Simulation summary

* wurtzite GaN with Mg on 18.8% of the cation sites and compensating vacancies on 6.25% of the N sites, stress-free, one quasi-random Ga39Mg9N45 cell: DFT (LDA) (remark: not checked against measurements) thickness coupling coefficient kt² 3.1 %
* bare Ru(0001) surface, reaction benzotriazole → C6H4N3* + H* (by C-H scission), simulation cell cross-section 1.01 nm²: rev-vdW-DF2//r2SCAN+rVV10 (remark: not checked against measurements) ΔE$_{r}$ for forming the adsorbed products from the non-interacting reactants -2.43 eV
* clean Si0.75Ge0.25(001)-2×1, band of the Si-Si stretch of SiH bonded to two Cl and Si (mixed with the motion of the slab's own bonds; symmetric Si-Cl stretch of Cl bonded to Si; one mode per cell) at the reacting site after the step SiH2Cl2(g) → SiHCl2* + H* (at the two atoms of one dimer (bare Si and bare Si)), supercell cross-section 2.4 nm²: DFT-PBEsol (remark: the product may have lower forms) harmonic normal-mode frequency 436 1/cm
* COOH on Mo(110) in the presence of preadsorbed Cp (2.3 × 10¹⁴ cm⁻²), cell cross-section 1.75 nm^2: RPBE//rev-vdW-DF2 (remark: the same calculation in rev-vdW-DF2 missed its lab check on clean surfaces; the clean surface's cell may differ in width) adsorption energy relative to that on the clean surface (positive = destabilized) 0.12 eV
* ligand-exchange pathway from TiBr$_{4}$ + AlH(CH$_{3}$)$_{2}$ to TiHBr$_{3}$ + Al(CH$_{3}$)$_{2}$Br in the gas phase: collision-limit rate theory on PW6B95-D3(BJ)//ωB97X-D3(BJ) (remark: not checked against measurements; no saddle was found, and the real rate may be far lower) upper bound on log10(k$_{∞}$/cm³ molecule⁻¹ s⁻¹) at 100 °C -9.8, upper bound on log10(k$_{∞}$/cm³ molecule⁻¹ s⁻¹) at 200 °C -9.6, upper bound on log10(k$_{∞}$/cm³ molecule⁻¹ s⁻¹) at 300 °C -9.6, upper bound on log10(k$_{∞}$/cm³ molecule⁻¹ s⁻¹) at 400 °C -9.5
* Si$_{4}$O$_{5}$N$_{2}$ glass, one Xe atom, bottleneck of one cell, ring = 8 Si + 3 N + 5 O, d(bottleneck center–nearest atom) = 1.74 Å in the unperturbed host, guest–host d$_{min}$ = 2.68 Å for Xe···O: transition-state theory on r2SCAN+rVV10 (remark: not checked against measurements; a learned potential made the glass; uncertain by an order of magnitude or more; a real film may be far more permeable) common logarithm of that cell's permeation coefficient in mol/(m s Pa) for a dilute gas at 25 °C -61.0, common logarithm of that cell's permeation coefficient in mol/(m s Pa) for a dilute gas at 200 °C -43.8, common logarithm of that cell's permeation coefficient in mol/(m s Pa) for a dilute gas at 400 °C -35.1, common logarithm of that cell's permeation coefficient in mol/(m s Pa) for a dilute gas at 900 °C -26.2
* amorphous InGaZnO4 of low density (5.24 g/cm³), O atom (bonded to 2 In and 1 Zn; 3.01 Å from the defect) at an O vacancy (charge +2; the missing O was bonded to 1 In, 1 Ga and 1 Zn; nearest metals In at 1.8 Å, Zn at 2.1 Å, Ga at 2.5 Å, Zn at 2.8 Å and Zn at 3.1 Å): HSE06 on r2SCAN geometries (remark: such values missed their lab check; a learned potential made the glass; includes a lasting rearrangement of the glass) C_Q (e²qQ/h) of ¹⁷O 6.36 MHz
* P-doped silica glass (PSG, atomic P/Si = 1/8, Si$_{32}$P$_{4}$O$_{74}$ supercell), reaction Si-O + HBr → Si-Br + H-O of one molecule with one Si-O bond, attack at the Si of one SiO4 unit, 1.61 Å bond taken as typical, leaving O shared by 2 Si with a bridging angle of 162°: r2SCAN+rVV10 (remark: barely checked against measurements; the glass is a bond-switching model; probably about 0.2 eV too low, to judge by coupled cluster on molecules; the attacked bond doesn't fully break) barrier height ΔE‡ relative to the infinitely separated molecule and glass 1.73 eV, energy barrier relative to the most stable pre-reaction complex at the bond 2.11 eV
* Si(110):Cl, reaction SiH2(g) + Cl* → SiH2Cl* (insertion in a surface bond) at a surface Si atom, periodic surface cell, 1.25 nm²: HSE06-D3(BJ)//r2SCAN+rVV10 (remark: not checked against measurements; a structure isn't fully relaxed; includes the strain of a crowded layer) transition state energy with respect to the isolated reactants -0.14 eV
* acid hydrolysis of the Si–Cl bond in SiH$_{3}$-Cl by aqueous H$_{3}$O⁺, 3 extra explicit H2O, [etchant] = 1 M, associative pathway: ωB97M-V/SMD//B3LYP-D4 (remark: this method missed its lab check; probably too high, as the hydronium must stay beside the bond) effective activation Gibbs energy at 25 °C (maximum rise above the lowest preceding minimum, reactants included) 63.9 kJ/mol, log10(k$_{Eyring}$/s⁻¹) per bond at 25 °C with 1 mol/L etchant 1.6, log10 of the bimolecular Eyring rate constant per bond (L mol⁻¹ s⁻¹, 25 °C, dilute limit) 1.6
* gas-phase dissociation SiF4(NMe3) → SiF4 + NMe3: PBE0-D3(BJ)//ωB97X-D3(BJ) (remark: not checked against measurements) BDE(0 K) 0.48 eV
* dissociative (e,2e) reaction of gas-phase YCl$_{3}$(PH$_{3}$) leading to neutral YCl$_{2}$(PH$_{3}$) and the Cl⁺ ion: PBE0-D3(BJ)//ωB97X-D3(BJ) (remark: not checked against measurements) thermochemical reaction threshold ΔE(0 K) 18.55 eV